DFT results

[B3LYP-D4/C-PCM] the intermediate in the aqueous oxidation of the Si-H bond of SiH(SiH3)(OH)-H (a cluster model of silicon) by H2O2, 3 further explicit waters, etchant at 1 mol/L, multistep oxidation; at this point: adduct: Si–H(leaving group) distance = 1.492 Å